CaSb2Se2S2 (R-3m); r2SCAN+rVV10; hole mass in the heaviest direction: 0.50 mₑ; holes' distance to the next band at their edge: 1.69 eV; electrons' least distance to the next band, among the states near their edge: 0.28 eV; holes' least distance to the next band, among the states near their edge: 1.05 eV; greatest mass of either carrier in any direction: 0.75 mₑ
N2TeTh2 (I4/mmm); a calculation of effective masses (r2SCAN on HSE06's structure, without spin-orbit coupling); hole mass in the lightest direction: 0.40 mₑ; hole mass in the heaviest direction: 1.03 mₑ; holes' distance to the next band at their edge: 0.00 eV; electrons' least distance to the next band, among the states near their edge: 0.48 eV; holes' least distance to the next band, among the states near their edge: 0.00 eV; mean mass of the heavier carrier in r2SCAN: 0.80 mₑ